{"formula": "L12 Co3Ta", "sg": "No. 221", "xc": "r2SCAN", "density of states within about 0.4 eV of the Fermi level [states/eV per atom]": 0.830}
{"formula": "Hf3ZrSe8", "sg": "R-3m", "xc": "r2SCAN+D3(BJ)", "mean electron effective mass [electron masses]": 0.40}
{"formula": "tetragonal AsIr4La2P3", "sg": "No. 115", "case": "Sn incorporated on the As sublattice (Sn_As), substitution level 1/4", "xc": "r2SCAN", "substitution energy [eV]": 1.56}
{"formula": "HfSnS3Se", "sg": "Imm2", "case": "(110) surface, 10.4 Å film", "xc": "PBEsol", "ionization potential [eV]": 6.05}
{"formula": "cubic CSb2Ti6", "sg": "No. 225", "case": "(111)-oriented surface, thickness t = 14.3 Å", "xc": "LDA", "remark": "doubtful: it includes the strain energy of another functional's geometry", "surface energy [J/m²]": 1.69}
{"formula": "rhombohedral Ni3Rh2", "sg": "No. 166", "case": "(10-11)-oriented surface, thickness t = 4.5 Å", "xc": "PBEsol", "density of states within about 0.2 eV of the Fermi level [states/eV per atom]": 2.027, "spin polarisation near the Fermi level [%]": -39.32, "largest spin moment on one atom [μB]": 0.741}
{"formula": "monoclinic In2Te", "sg": "No. 12", "case": "(001)-oriented surface, thickness t = 12.4 Å", "xc": "HSE06", "remark": "doubtful", "work function [eV]": 4.31}
{"formula": "tetragonal LiN2U", "sg": "No. 141", "case": "(001)-oriented surface, thickness t = 11.0 Å", "xc": "r2SCAN", "largest spin moment on one atom [μB]": 1.099}
{"formula": "rhombohedral AsBiScY", "sg": "No. 160", "xc": "r2SCAN", "lattice constant a [Å]": 4.150, "lattice constant c [Å]": 20.71, "density [g/cm³]": 6.737, "mean distance to the nearest neighbour [Å]": 2.878, "mean distance from Bi to its 6 nearest neighbours [Å]": 3.056}
{"formula": "orthorhombic MgSe3TeZn3", "sg": "No. 38", "case": "neutral vacancy on the Mg sublattice (V_Mg), 32-atom cell, chemical potentials of the pure elements", "xc": "PET-MAD-S 1.6 (machine-learned potential)", "formation energy [eV]": 4.34}
{"formula": "tetragonal Al2Mo2Ti", "sg": "No. 127", "case": "neutral vacancy on the Ti sublattice (V_Ti), 30-atom cell, chemical potentials of the pure elements", "xc": "PBEsol", "formation energy [eV]": 3.10}
{"formula": "trigonal Au2Pt3", "sg": "No. 164", "case": "neutral C in an interstitial position (C_i), 35-atom supercell, Au-rich conditions", "xc": "r2SCAN", "remark": "doubtful", "formation energy [eV]": 0.83}
{"formula": "rhombohedral Ba3Fe2O8", "sg": "No. 166", "xc": "CHGNet 0.3.0 (machine-learned potential)", "bulk modulus [GPa]": 58}
{"formula": "cubic NiSi2", "sg": "No. 225", "case": "Ir incorporated on the Si sublattice (Ir_Si), substitution level 1/16", "xc": "MACE-MPA-0 (machine-learned potential)", "substitution energy [eV]": -0.32}
{"formula": "trigonal BrCa2H3", "sg": "No. 164", "xc": "GW (G0W0 from r2SCAN)", "calculated smallest direct gap [eV]": 3.835}
{"formula": "tetragonal BiIn", "sg": "No. 129", "case": "(101)-oriented surface, thickness t = 3.5 Å", "xc": "r2SCAN", "remark": "doubtful", "work function [eV]": 4.25}